Computed values

Ni3PSn2Cl (R3m), -1% uniaxial strain along [11-20] | vdW-DF-C09 | calculated band gap Eg: 0.0 eV